At the r²SCAN level, a pair made of an interstitial O atom and the Hf vacancy in Al₃Hf [I4/mmm] (D022 structure) (remark: not checked against measurements) shows a formation energy relative to the most stable O site in the extreme Al-rich limit, where a native defect has zero formation energy of 0.00 eV, a formation energy relative to the most stable O site in the extreme Hf-rich limit, where a native defect has zero formation energy of 1.71 eV and a formation energy relative to the most stable O site, at the midpoint of the chemical potential range of 0.50 eV.